Formula & System & Method & Remark & Harmonic ν(O-H) [1/cm] & d(O–H) [angstrom] & Q_B(H) [e] \\
\hline
interstitial H in amorphous Ga-Zn oxide (Ga:Zn = 1:2) & charge +1, as a hydroxyl whose O is bonded to Ga at 1.90 Å, Zn at 2.04 Å, Zn at 2.26 Å, with the next O 1.56 Å from H & DFT-r2SCAN & a learned potential made the glass; this method's wavenumbers just missed their lab check & 2785 & 1.011 & 0.63 \\
H at an interstitial site in amorphous Ga-Zn oxide (Ga:Zn = 2:1 at. ratio) & charge +1, as a hydroxyl whose O is bonded to Ga at 1.91 Å, Zn at 1.94 Å, with the next O 1.93 Å from H & DFT-r2SCAN & a learned potential made the glass; this method's wavenumbers just missed their lab check & 3541 & 0.975 & 0.60 \\
interstitial H in amorphous In-Ga-Zn-O with an In:Ga:Zn atomic ratio of 5:1:6 & charge -1, as a hydroxyl whose O is bonded to Zn at 1.94 Å, In at 2.14 Å, with the next O 2.04 Å from H & DFT-r2SCAN & a learned potential made the glass; this method's wavenumbers just missed their lab check & 3535 & 0.976 & 0.59 \\
interstitial H in amorphous In-W oxide (In:W = 5:1) & charge +1, as a hydroxyl whose O is bonded to In at 2.16 Å, In at 2.17 Å, W at 2.25 Å, with the next O 1.72 Å from H & DFT-r2SCAN & a learned potential made the glass; this method's wavenumbers just missed their lab check & 3216 & 0.989 & 0.63 \\